Ga2Ni4ZrHf3Sb2 (space group C2, monoclinic), +2.4% uniaxial strain along [001]; PBEsol; strain energy E_s 6.337 meV atom⁻¹; applied uniaxial stress (σ > 0 for tension) 4.869 GPa
BaSrZrTaO6 (space group P4/nmm), +0.75% shear strain between [001] and [110]; PET-OMat-S (machine-learned potential); strain energy E_s 0.146 meV atom⁻¹; shearing stress (τ) 0.421 GPa
A15 SnV3, -1.5% biaxial strain in the (111) plane; r²SCAN+SOC; strain energy E_s 2.379 meV atom⁻¹; half-trace of the in-plane stress tensor (compression negative) -1.630 GPa
B1 niobium monocarbide, +3.38% shear strain between [110] and [001]; r2SCAN; strain energy E_s 7.062 meV atom⁻¹; shearing stress (τ) 6.083 GPa
beta-vanadium(V) oxide, +3% uniaxial strain along [010]; MACE-MPA-0+D3(BJ) (machine-learned potential); strain energy E_s 5.639 meV atom⁻¹; applied uniaxial stress (σ > 0 for tension) 5.205 GPa
PbNiLuLi (space group F-43m, cubic), +1.5% biaxial strain in the (001) plane; PBEsol; strain energy E_s 3.580 meV atom⁻¹; half-trace of the in-plane stress tensor (compression negative) 2.213 GPa
In4AlAs5 (space group Cm), -0.75% biaxial strain in the (100) plane; MACE-MPA-0 (machine-learned potential); strain energy E_s 0.934 meV atom⁻¹; half-trace of the in-plane stress tensor (compression negative) -0.707 GPa
STO (space group I4/m, tetragonal), +2% biaxial strain in the (001) plane; PET-OMAD-S (machine-learned potential); strain energy E_s 2.601 meV atom⁻¹; half-trace of the in-plane stress tensor (compression negative) 1.845 GPa
K4Cd4As2BiSb (space group I4mm), -2.4% biaxial strain in the (110) plane; r2SCAN; strain energy E_s 6.934 meV atom⁻¹; half-trace of the in-plane stress tensor (compression negative) -1.612 GPa
rhombohedral antimony(III) telluride, +3.38% shear strain between [1-100] and [0001]; rev-vdW-DF2; strain energy E_s 3.095 meV atom⁻¹; shearing stress (τ) 0.839 GPa
Cu2MgO3 (space group Pmmn, orthorhombic), +0.5% uniaxial strain along [100]; optPBE-vdW; strain energy E_s 0.143 meV atom⁻¹; applied uniaxial stress (σ > 0 for tension) 1.163 GPa
Al4InN2P3 (space group R3m, rhombohedral), +1% biaxial strain in the (0001) plane; r2SCAN; strain energy E_s 2.304 meV atom⁻¹; half-trace of the in-plane stress tensor (compression negative) 2.162 GPa